Calculated properties

r²SCAN run on amorphous InGaZnO4 of low density (5.53 g/cm³), Zn atom (bonded to 4 O; to 5 O without the defect; 2.98 Å from the defect) at interstitial H (charge -1; as H on metal; nearest metals Zn at 1.7 Å, In at 1.9 Å, Zn at 3.0 Å, Ga at 3.3 Å and Ga at 3.5 Å) (remark: not checked against measurements; a learned potential made the glass; usually not the lowest form at this charge; without the cell's charged background, about 0.2 eV higher per unit of positive charge; with the core hole its sign may differ) finished: Zn 1s binding energy shift without final-state effects, relative to the Zn average in the defect-free film = -0.20 eV, ΔEB(Zn 1s, initial state) with respect to the same site in the defect-free cell = -0.09 eV